Task: estimate the PET-OMat-S (machine-learned potential) result for cubic AlNaCs2F6 (space group Fm-3m) ((001) in-plane biaxial strain of +1%) (remark: without LO-TO splitting).
Answer: top zone-centre optical mode 496 1/cm